First-principles data

formula; system; functional; remark; electron affinity [eV]
WS2; isolated sheet, bilayer, one layer rotated by 180°, S at the hollow site; PBEsol; -; 3.92
MoTe2; isolated sheet, bilayer, one layer rotated by 180°, Te at the hollow site; MS2; -; 3.91
CoCl2; isolated sheet, bilayer, parallel stacking, Cl over Cl; rev-vdW-DF2; -; 6.27
Bi2Te3; isolated sheet, 2L, θ = 180°, Te atop Te; LDA; -; 4.58
Y2Te2Se; sheet, two layers, parallel, Te over Y; PBE+D3(BJ); -; 4.99
Bi2SeTe2; isolated sheet, bilayer, 0° twist, Te atop Se; PBE+D3(BJ); doubtful; 5.12
InSe; sheet, two layers, parallel, Se over Se; PBE+D3; -; 4.59
GeBi2Te4; sheet, two layers, turned 180°, Te over a deeper Te; PBE; doubtful; 3.87
SnBiSbTe4; isolated sheet, two monolayers stacked with a 180° twist, tellurium above deeper-lying tellurium; rev-vdW-DF2; -; 4.53
SnS2; isolated sheet, 2L, θ = 180°, S atop Sn; LDA; -; 5.63
MoSSe; isolated sheet; HSEsol; doubtful; 3.49
PtSSe; isolated sheet, 2L, θ = 180°, Se atop S; PBE+D3(BJ); doubtful; 5.40
In2S3; isolated sheet; r²SCAN+D3(BJ); -; 5.83
NiClBr; isolated sheet, bilayer, 0° twist, Cl atop Ni; PBE+D3(BJ); doubtful; 4.98
InGaSSe; isolated sheet, parallel-stacked bilayer with S in the hollow position; HSE06@PBE; doubtful; 3.75
MoS2; sheet, two layers, parallel, S over a hollow; PBE+D3(BJ); doubtful; 4.17